Simulation summary

With ωB97X-D3(BJ), we obtain for gaseous Rh(iPr-amd)(C2H4) (name: (N,N'-diisopropylacetamidinato)(ethylene)rhodium) a ∠N–Rh–N of 64 °.